DFT results

GGA-PBEsol run on LiHfIrGe (space group F-43m, No. 216) finished: wavenumber of the lowest-lying optical phonon at the Brillouin zone centre (negative if imaginary) = 165.5 cm⁻¹, ε∞ (isotropic average) = 16.63, mean long-wavelength refractive index = 4.078, Δn (ne − no) = 0.000
SevenNet-0 (machine-learned potential) run on ordered HgSe0.8Te0.2 (space group R3m, No. 160) finished: wavenumber of the lowest-lying optical phonon at the Brillouin zone centre (negative if imaginary) = 13.85 cm⁻¹
r2SCAN meta-GGA run on ordered LuAs0.25P0.75 (space group Pm-3m, No. 221) finished: wavenumber of the lowest-lying optical phonon at the Brillouin zone centre (negative if imaginary) = 83.15 cm⁻¹
GGA-PBEsol run on KLaZr2O6 (space group P4/mmm, No. 123) finished: wavenumber of the lowest-lying optical phonon at the Brillouin zone centre (negative if imaginary) = -79.86 cm⁻¹
rev-vdW-DF2 run on ZnSiN2 (space group P-6m2, No. 187) finished: wavenumber of the lowest-lying optical phonon at the Brillouin zone centre (negative if imaginary) = -225.5 cm⁻¹
rVV10 run on C14H24N2NiO15P4 (space group C2/c), at 2 GPa finished: wavenumber of the lowest-lying optical phonon at the Brillouin zone centre (negative if imaginary) = 52.35 cm⁻¹
PET-OMat-S (machine-learned potential) run on Cu8Ga (space group I4/mmm, No. 139) finished: wavenumber of the lowest-lying optical phonon at the Brillouin zone centre (negative if imaginary) = 133.8 cm⁻¹
MACE-MPA-0+D3(BJ) (machine-learned potential) run on Ta4Ir5Sb5 (space group I-4, No. 82) finished: wavenumber of the lowest-lying optical phonon at the Brillouin zone centre (negative if imaginary) = 60.79 cm⁻¹
SevenNet-0 (machine-learned potential) run on AgSeO3 (space group P21/m) finished: wavenumber of the lowest-lying optical phonon at the Brillouin zone centre (negative if imaginary) = -160.1 cm⁻¹
SevenNet-l3i5 (machine-learned potential) run on Ga2Al3NP4 (space group R3m) finished: wavenumber of the lowest-lying optical phonon at the Brillouin zone centre (negative if imaginary) = 54.63 cm⁻¹
PET-OMat-S (machine-learned potential) run on Ag7Sn2 (space group P-3m1, No. 164) finished: wavenumber of the lowest-lying optical phonon at the Brillouin zone centre (negative if imaginary) = 29.46 cm⁻¹
GGA-PBEsol run on Ta4VCr5 (space group P4/mmm, No. 123) finished: wavenumber of the lowest-lying optical phonon at the Brillouin zone centre (negative if imaginary) = 36.15 cm⁻¹
GGA-PBEsol run on LiZn2AlO4 (space group I-42m) finished: wavenumber of the lowest-lying optical phonon at the Brillouin zone centre (negative if imaginary) = 155.4 cm⁻¹, ε∞ (isotropic average) = 3.597, mean long-wavelength refractive index = 1.897, Δn (ne − no) = -0.003
GGA-PBEsol run on RuAgCo2Al4 (space group I4/mmm, No. 139) finished: wavenumber of the lowest-lying optical phonon at the Brillouin zone centre (negative if imaginary) = 124.7 cm⁻¹
SevenNet-0 (machine-learned potential) run on Mg3LuTi2N3O3 (space group C2/m, No. 12) finished: wavenumber of the lowest-lying optical phonon at the Brillouin zone centre (negative if imaginary) = 137.9 cm⁻¹
MACE-MPA-0 (machine-learned potential) run on Bi2RuFeO6 (space group P4/mmm) finished: wavenumber of the lowest-lying optical phonon at the Brillouin zone centre (negative if imaginary) = -285.2 cm⁻¹
PET-OMAD-S (machine-learned potential) run on Bi3Sb2Se (space group Immm, No. 71) finished: wavenumber of the lowest-lying optical phonon at the Brillouin zone centre (negative if imaginary) = -45.95 cm⁻¹
r2SCAN meta-GGA run on CdAu5P (space group P4/mmm, No. 123) finished: wavenumber of the lowest-lying optical phonon at the Brillouin zone centre (negative if imaginary) = 42.61 cm⁻¹
DFT-LDA run on TiS (space group P63/mmc, No. 194) finished: wavenumber of the lowest-lying optical phonon at the Brillouin zone centre (negative if imaginary) = 262.2 cm⁻¹
HSE06 hybrid DFT run on AuCu2Ag (space group I-4m2, No. 119) finished: wavenumber of the lowest-lying optical phonon at the Brillouin zone centre (negative if imaginary) = 106.0 cm⁻¹
MACE-MPA-0 (machine-learned potential) run on SrGe3Te4 (space group Pm, No. 6) finished: wavenumber of the lowest-lying optical phonon at the Brillouin zone centre (negative if imaginary) = 28.08 cm⁻¹
PET-OMAD-S (machine-learned potential) run on WPt5 (space group P-62m, No. 189) finished: wavenumber of the lowest-lying optical phonon at the Brillouin zone centre (negative if imaginary) = 72.00 cm⁻¹
PET-OMat-S (machine-learned potential) run on SrPbZn2Cl8 (space group I-4) finished: wavenumber of the lowest-lying optical phonon at the Brillouin zone centre (negative if imaginary) = 41.30 cm⁻¹
GGA-PBEsol run on Pd2AgGe (space group P4/mmm, No. 123) finished: wavenumber of the lowest-lying optical phonon at the Brillouin zone centre (negative if imaginary) = 72.07 cm⁻¹
SevenNet-l3i5 (machine-learned potential) run on Ba2ZnO3 (space group P-3m1, No. 164) finished: wavenumber of the lowest-lying optical phonon at the Brillouin zone centre (negative if imaginary) = -89.69 cm⁻¹
SevenNet-l3i5 (machine-learned potential) run on LaNi2In (space group P63/mmc, No. 194) finished: wavenumber of the lowest-lying optical phonon at the Brillouin zone centre (negative if imaginary) = 47.87 cm⁻¹
GGA-PBEsol run on MnFe3C4 (space group Pmm2) finished: wavenumber of the lowest-lying optical phonon at the Brillouin zone centre (negative if imaginary) = -339.0 cm⁻¹
r2SCAN meta-GGA run on CaIn3 (space group Pm-3m, No. 221) finished: wavenumber of the lowest-lying optical phonon at the Brillouin zone centre (negative if imaginary) = 75.40 cm⁻¹
PET-OMat-S (machine-learned potential) run on AuNi2Sn2 (space group Pmma, No. 51) finished: wavenumber of the lowest-lying optical phonon at the Brillouin zone centre (negative if imaginary) = 14.11 cm⁻¹
MACE-MPA-0 (machine-learned potential) run on PdNiCu3 (space group C2/c) finished: wavenumber of the lowest-lying optical phonon at the Brillouin zone centre (negative if imaginary) = 73.74 cm⁻¹
SevenNet-0 (machine-learned potential) run on Mn2IrRh2PtAl2 (space group P-4m2, No. 115) finished: wavenumber of the lowest-lying optical phonon at the Brillouin zone centre (negative if imaginary) = 43.49 cm⁻¹
PET-OMat-S (machine-learned potential) run on Ti5Cd2 (space group C2/m, No. 12) finished: wavenumber of the lowest-lying optical phonon at the Brillouin zone centre (negative if imaginary) = 97.35 cm⁻¹